Task: estimate the optB88-vdW//rev-vdW-DF2 result for the reaction SiF* → F* + Si* on Si-terminated tetragonal WSi2(112) precovered with 16.9 Si per nm² (1.24 nm² surface supercell) (remark: the same calculation in rev-vdW-DF2 missed its lab check on clean surfaces' barriers; the layer has a lower arrangement that the search missed; the surface itself rearranges; counts from the reactant's rearranged layer).
Answer: energy of the transition state less that on the clean surface, both relative to the gas -0.02 eV

Task: estimate the PBEsol ΔSCF on r²SCAN+rVV10 geometries result for a C atom (bonded to 3 H and C; 3.8 Å above the adsorbate-free surface's top heavy atom; one of 2 alike) of intact adsorbed SiH2(NEt2)2 on clean (010)-oriented NiSi surface (Pnma convention, b shorter than a and c) (surface coverage 0.44 nm⁻²) (remark: not checked against measurements; the thin slab distorts; the surface is metastable, as it has a lower form).
Answer: core-level C 1s binding-energy shift (relative to C bonded to 3 H and C in gaseous SiH2(NEt2)2, after adding the adsorbate-free surface's work function) -0.66 eV